transition state for diffusion of P into the Si-terminated hexagonal MoSi2(10-11) surface, 1.4 P atoms/nm², between its most stable site on the surface and that up to 2.15 Å deep / rev-vdW-DF2 (remark: the saddle leads to a state with a displaced host atom) / P z-coordinate relative to the top atoms of the clean slab (positive towards vacuum) -1.93 Å / P–Mo nearest-neighbour distance 2.19 Å / P–Si nearest-neighbour distance 2.23 Å / Bader charge on P -1.05 e
surface-bound P atom on a slab of RuAl(110) with Al and Ru in the top layer, 1.3 P atoms/nm², most stable site / rev-vdW-DF2 / P z-coordinate relative to the top atoms of the clean slab (positive towards vacuum) 1.63 Å / P–Ru nearest-neighbour distance 2.22 Å / P–Al nearest-neighbour distance 2.70 Å / Bader charge on P -0.32 e